Simulation summary

Compound, Space group, Method, Result, measured
Mg8O7(OH)2, #12, "r²SCAN+rVV10, from the elastic constants", longitudinal sound speed of a polycrystal 9.02 km/s; shear sound speed of a polycrystal 5.41 km/s; Debye temperature from the elastic constants 857 K, -
K2Au4S3, P-421m, DFT (r2SCAN), volume 25 Å³ per atom, -
MoS2, Pm, DFT-PBE, net magnetic moment 0.0 μB per atom, -
SbPO4, #11, r²SCAN+U, density 4.29 g/cm³; energy above competing phases -109 meV/atom, density = 4.45 g/cm³ (X-ray density)
LaW2Si2C, P4/mmm, DFT (r2SCAN), volume 16 Å³ per atom, -
CaFeO(AsO4), #15, DFT (r2SCAN), calculated band gap 1.2 eV, -
RbY2SbSe5, Pm, r²SCAN+rVV10, calculated band gap 1.5 eV, -
V2MoO8, P1, r²SCAN+rVV10, formation energy -2.3 eV per atom, -
erbium iridium boride (Er3Ir11B4), #65, DFT-PBE, density 16.58 g/cm³; energy above competing phases 22 meV/atom; states at Fermi level 0.45 per eV per atom, -
rubidium cobalt oxide (RbCoO2), #122, "r²SCAN+U+rVV10 fit to orders, Monte Carlo", Néel temperature by the fit to orders 642 K, -
potassium iron oxide (K6Fe2O5), #8, DFT (r2SCAN), net magnetic moment 0.0 μB per atom, -
thallium vanadium fluoride (TlVF3), #221, r²SCAN+rVV10, largest atomic moment 2.24 μB; magnetisation 0.00 T; lead of parallel spins over the best other order -41 meV per magnetic atom, -